HSEsol gives CuTi₁₆Sn₃O₄₀ in No. 1 a crystal density of 4.86 g/cm3 and a decomposition energy ΔEd (compound minus competing phases) of 71 meV/atom.

r2SCAN meta-GGA gives ZrMnNi in No. 38 a B0 of 126 GPa.

r2SCAN+rVV10 gives LiZnGe in No. 187 a magnetic moment of 0.00 μB per atom.

r2SCAN+rVV10 predicts that Pb₂CdTeO₆ in No. 15 has a B0 of 120 GPa.

r2SCAN+rVV10 gives BaGa2Se4 in Fddd a B0 of 36 GPa.

r2SCAN meta-GGA predicts that a neutral vacancy on the N sublattice (V_{N}) in Ta₆CN₂ in No. 162 has a M_tot(with vacancy) − M_tot(pristine) of 0.00 Bohr magnetons.

r2SCAN meta-GGA predicts that Pb3SnTe4 in P4/mmm has an E_f of -0.44 eV per atom.

In the lab, ZrB12 (Fm-3m) shows a density of 3.63 g/cm³ (cubic). GGA-PBEsol predicts that zirconium dodecaboride (ZrB₁₂) in No. 225 has a crystal density of 3.67 g/cm3, a decomposition energy ΔEd (compound minus competing phases) of 21 meV/atom and a DOS at the Fermi level of 0.10 per eV per atom.